First-principles data

LuLa3O6 (Cm, monoclinic) was studied in DFT-HSE06, where its crystal density equals 7.344 g/cm^3, its mean NN distance equals 2.305 angstrom, its lattice parameter a equals 13.65 angstrom, its lattice constant b equals 3.904 angstrom, its unit cell dimension c equals 6.564 angstrom and its β (conventional cell) equals 117.2 deg.

Within DFT-PBEsol, AgCu3Pt8 (P-4m2, tetragonal) is found to have a crystal density of 15.91 g/cm^3, a mean NN distance of 2.664 angstrom, a lattice parameter a of 5.131 angstrom, a unit cell dimension c of 7.368 angstrom, a mean separation ⟨d⟩ between silver and its 16 closest neighbors of 3.110 angstrom and a mean separation ⟨d⟩ between copper and its 16 closest neighbors of 3.049 angstrom.

Within DFT-r2SCAN, Sc6Se2TeS3 (C2) is found to have a crystal density of 4.512 g/cm^3, a mean NN distance of 2.587 angstrom, a lattice parameter a of 6.600 angstrom, a lattice constant b of 11.57 angstrom, a unit cell dimension c of 6.657 angstrom and a β (conventional cell) of 109.4 deg.

Au8Cs2Rb2AsP3 (C222, orthorhombic) was studied in DFT-r2SCAN, where its crystal density equals 6.779 g/cm^3, its mean NN distance equals 2.711 angstrom, its lattice parameter a equals 8.607 angstrom, its lattice constant b equals 14.41 angstrom, its unit cell dimension c equals 8.611 angstrom and its mean separation ⟨d⟩ between phosphorus and its 4 closest neighbors equals 2.333 angstrom.

Within DFT-r2SCAN, CuMgO2 (P4/mmm, tetragonal) is found to have a crystal density of 5.406 g/cm^3, a mean NN distance of 2.086 angstrom, a mean separation ⟨d⟩ between magnesium and its 6 closest neighbors of 2.096 angstrom and a mean separation ⟨d⟩ between copper and its 6 closest neighbors of 2.096 angstrom.

SrSO2 (Aea2, orthorhombic) was studied in DFT-r2SCAN, where its crystal density equals 3.845 g/cm^3, its mean NN distance equals 1.851 angstrom, its lattice parameter a equals 6.104 angstrom, its lattice constant b equals 6.611 angstrom, its unit cell dimension c equals 6.492 angstrom and its nearest-neighbor distance averaged over S atoms equals 1.604 angstrom.

Within DFT-r2SCAN, Sn6Ge2Te3Se5 (I4/mmm, tetragonal) is found to have a crystal density of 6.100 g/cm^3, a mean NN distance of 2.984 angstrom, a lattice parameter a of 6.057 angstrom, a unit cell dimension c of 24.27 angstrom, a mean separation ⟨d⟩ between tellurium and its 6 closest neighbors of 3.038 angstrom and a mean separation ⟨d⟩ between selenium and its 6 closest neighbors of 3.026 angstrom.

ZnCu3O4 (Pm-3m) was studied in DFT-PBEsol, where its crystal density equals 7.159 g/cm^3, its mean NN distance equals 2.101 angstrom, its lattice parameter a equals 4.203 angstrom, its mean separation ⟨d⟩ between zinc and its 6 closest neighbors equals 2.101 angstrom and its mean separation ⟨d⟩ between copper and its 6 closest neighbors equals 2.101 angstrom.